DFT (r2SCAN) predicts that the 96 O atoms in a-InGaZnO$_{4}$ obtained at a quenching rate of 270 K ps⁻¹ (pristine, quenched model 5) (remark: not checked against measurements; a learned potential made the glass) has a standard deviation over atoms of the initial-state O 1s shift of 0.39 eV, a lowest initial-state O 1s binding-energy shift (relative to their mean) of -0.78 eV and a highest initial-state O 1s binding-energy shift (relative to their mean) of 0.98 eV.